DFT results

Formula	Symmetry	System	Functional	Average DOS within approximately ±0.4 eV of the Fermi level [states/eV per atom]
GePdPt5Si5	P4mm, #99	-	r²SCAN	0.165
PtTe2 (platinum ditelluride)	P-3m1, #164	Pt_i (q = 0) center, cell size N_atoms = 27	PBE	0.435